DFT-r2SCAN run on Si: silicon with 1 As and 1 B added, and 1 Si removed, in charge state −1, structure 78688b finished: ΔE vs. initial structure = -1.08 eV
PBEsol run on HfO2: polar orthorhombic HfO2 with 1 C, 1 Ti and 1 H added, and 1 Hf removed, in charge state +1, structure 13159e finished: ΔE vs. initial structure = -1.80 eV
PBEsol run on Ge: germanium with 2 C and 1 N added, and 4 Ge removed, in charge state −1, structure c3e8f7 finished: ΔE vs. initial structure = 0.19 eV
PBEsol run on GaN: GaN with 2 Mg added, and 2 Ga and 1 N removed, in charge state −1, structure f58fdd finished: ΔE vs. initial structure = -0.59 eV